Simulation summary

## BaCo2N2(101) surface (space group I4/mcm, No. 140), 5.0-Å-thick slab
WC results
calculated band gap E_g: 0.00 eV

## Zr4Pt4SnGeSi2 (space group Pm, No. 6)
HSE06 hybrid DFT results
calculated band gap E_g: 1.53 eV

## HgZnS2, film with its surfaces parallel to the (110) planes, film thickness ~8 Å, plane indexed on the ordered lattice
HSE06 hybrid DFT results
calculated band gap E_g: 2.46 eV

## TaNb4Mo5 (space group P4/mmm), (110) surface, 9.0 Å film
r2SCAN+SOC results
calculated band gap E_g: 0.00 eV

## Ba3Au (space group R-3m, No. 166)
DFT-LDA results
calculated band gap E_g: 0.00 eV

## titanium trisulphide (TiS3) (space group Cmcm, No. 63)
revTPSS results
calculated band gap E_g: 0.17 eV
observed: TiS3 (P21/m): band gap 1.3 eV

## Zr6Al2P(10-10) surface (space group P-62m, No. 189), 19.5-Å-thick slab
HSE06 hybrid DFT results
calculated band gap E_g: 0.00 eV

## BaMo2F8(010) surface (space group Immm, No. 71), 12.5-Å-thick slab
HSE06 hybrid DFT results
remark: not the ground state
calculated band gap E_g: 3.34 eV